Simulation summary

[DFT-HSE06] chalcopyrite MgSiAs2(101) slab [#122], terminated by a half layer of As, with Mg beneath, from the bulk band edges: ionization potential = 5.00 eV
[r2SCAN+rVV10] Zr6Rb4CCl18(010) slab [#12], Cl-terminated, with 2 Cl beneath, from the bulk band edges: ionization potential = 4.85 eV
[DFT-HSE06] CaMn2Bi2 [P21/m], (001) surface, ending in Bi over Mn, from the bulk band edges: ionization potential = 4.53 eV
[DFT-HSE06] rutile-type MgH2(100) slab, H-terminated, with Mg beneath, from the bulk band edges: ionization potential = 7.33 eV